r²SCAN gives Sc4AsSb2Bi (space group P2/m, no. 10) (at 1.5 GPa) a maximum distance from As to its first-shell neighbors of 2.812 angstrom and a volumetric strain of -1.981 %.

HSE06+D3 gives As4Te5 (space group P21/m, no. 11) (at 2 GPa) a maximum distance from As to its first-shell neighbors of 2.638 angstrom and a volumetric strain of -10.85 %.

r²SCAN predicts that In4PAsSb2 (space group Aem2, no. 39) (at 0.5 GPa) has a maximum distance from As to its first-shell neighbors of 2.657 angstrom and a volumetric strain of -0.942 %.

r²SCAN gives Y6As2Sb3Bi (space group C2/m) (-1% biaxial strain in the (001) plane) a maximum distance from As to its first-shell neighbors of 2.979 angstrom and a relative change in the (001) interplanar spacing of 0.724 %.